Simulation summary

AlBNAs in P3m1 | MS2 | mean density of states in a window of roughly ±0.2 eV centred on E$_F$: 0.098 states/eV per atom
ZrSi5N8 in Pm | PBE | mean Zr-site bond distance (CN = 4): 1.999 angstrom
V$_3$Co$_4$NiSi$_4$ in Pm, -1.6% (001) biaxial strain | PET-OMat-S (machine-learned potential) | E$_{strain}$: 5.765 meV per atom | mean in-plane stress σ$_∥$ (positive = tensile): -4.940 GPa
Mo$_2$Pt$_3$ in P$\bar{3}$m1 | r²SCAN | density: 16.55 g/cm3 | mean nearest-neighbour (NN) spacing: 2.737 angstrom | a-axis length: 2.757 angstrom | cell length c: 23.68 angstrom | mean Pt-site bond distance (CN = 12): 2.799 angstrom
PdNiGeSi in Pmn2$_1$, +0.5% (100) biaxial strain | revPBE | theoretical E$_g$: 0.00 eV
ordered W$_{0.5}$Mo$_{0.5}$ in Pmm2 | r²SCAN | mean density of states in a window of roughly ±0.2 eV centred on E$_F$: 0.484 states/eV per atom
Nd$_2$CoO$_4$ in Fmmm | PBEsol (remark: not the ground state) | volume per atom: 12.1 Å³/atom
HfTa$_2$ in Fd$\bar{3}$m | SevenNet-l3i5 (machine-learned potential) | E$_f$: 0.07 eV/atom